Crystal & System & Method & Remark & Result \\
\hline
dimer-reconstructed Si(100)-(2×1) surface with each dimer atom capped by one H & etch step F2(g) → F (on a further Si and a further Si) + F (on a further Si), with the surface's Si-Si parted (the first reaction of F2 near the Si-Ge back bond of (*Ge)(*Si)(*SiH)SiH; Ge in place of one of the site's Si neighbours), 1.18 nm² cell & r2SCAN+rVV10 & this method missed its lab check on barriers; another bond may react more easily; no saddle was found & activation barrier (from the start of the path) 0.00 eV \\
hydrogen-covered silicon (001) 2×1 surface & reaction H* + H* → H2(g) (recombinative desorption) at neighbouring atoms of two dimers in one row (Si-H and Sn-H), 2.36 nm² cell & HSE06-D3(BJ)//r2SCAN+rVV10 & r2SCAN+rVV10 missed its lab check on barriers & activation barrier 1.65 eV; reverse barrier (from the adsorbed products) 0.05 eV; overall barrier (largest rise from any state to a later one, desorption included) 1.72 eV \\
α-cristobalite SiO2(101) with 4.9 single silanols per nm² & reaction O-Si(nPr)(OMe)2* + H2O → O-Si(nPr)(OH)(OMe)* + MeOH (co-reactant's ligand exchange; following O-H* + Si(nPr)(OMe)3 → O-Si(nPr)(OMe)2* + MeOH; the grafted Si is bonded to one O of the surface), 1.63 nm² cell & rev-vdW-DF2//r2SCAN+rVV10 & r2SCAN+rVV10 missed its lab check on barriers; a higher saddle may lie on the way & activation barrier (from the adsorbed state) 1.31 eV; transition-state energy (relative to the separated reactants) 0.61 eV; reverse barrier (from the adsorbed products) 1.01 eV \\
Si0.5Ge0.5(100), with OH on each dimer's Si and H on its Ge, on alternate sides of the row & reaction OH* + aniline → NHPh* + H2O, 1.22 nm² cell & rev-vdW-DF2//r2SCAN+rVV10 & r2SCAN+rVV10 missed its lab check on barriers; one random arrangement of the alloy & activation barrier (from the adsorbed state) 1.44 eV; transition-state energy (relative to the separated reactants) 0.71 eV \\
amorphous Si3N4 with 4.3 NH2 and 4.3 NH per nm² & reaction N-H* + Ru(acac)3 → N-Ru(acac)2* + Hacac (Ru(acac)3 = tris(acetylacetonato)ruthenium), 2.33 nm² cell & optB88-vdW//r2SCAN+rVV10 & r2SCAN+rVV10 missed its lab check on barriers; its edge-sharing tetrahedra may be unusually reactive; one patch of a glass that a learned potential made; the slab has a lower form & activation barrier (from the adsorbed state) 1.50 eV; transition-state energy (relative to the separated reactants) 0.15 eV \\
bare Ge(100), with buckled dimers (p(2×2)) & etch step (*Ge)2(*GeF)GeF → the surface without it + GeF2(g) (GeF2 leaving, with its neighbour's F; once the site has reacted with 1 F2), 1.28 nm² cell & RPBE//r2SCAN+rVV10 & r2SCAN+rVV10 missed its lab check on barriers; a lower path may exist; a structure isn't fully relaxed; for the first to leave a perfect terrace; it's only for a move to another site; its electronic state is in doubt; the saddle may be that of another motion & activation barrier 1.54 eV; reverse barrier (from an intermediate) 0.05 eV \\
TiN (100), bare & reaction [C2H5O]* + Ru(dmbd)(CO)3 → [C2H5O]Ru(dmbd)(CO)2* + CO (Ru(dmbd)(CO)3 = tricarbonyl(2,3-dimethylbutadiene)ruthenium) at a full inhibitor layer of ethanol (bound by EtOH → C2H5O* + ½ H2; 6.7 per nm²), less one molecule per cell,, 1.78 nm² cell & optB88-vdW//r2SCAN+rVV10 & not checked against measurements; a higher saddle may lie on the way; an unconfirmed saddle; its electronic state is in doubt & activation barrier (from the adsorbed state) 2.67 eV \\
hydroxylated (0001) surface of α-Al$_2$O$_3$ with a bridging OH density of 15.3 nm⁻² & reaction Ru(chd)(CO)3 → Ru(chd)(CO)2* + CO (neutral ligand's displacement; chd = 1,3-cyclohexadiene), 1.37 nm² cell & RPBE//r2SCAN+rVV10 & not checked against measurements; a higher saddle may lie on the way; a lower path may exist; the saddle may be that of another motion & activation barrier (from the adsorbed state) 2.41 eV; transition-state energy (relative to the separated reactants) 2.67 eV; reverse barrier (from the adsorbed products) 0.28 eV; overall barrier (largest rise from any state to a later one, desorption included) 2.67 eV \\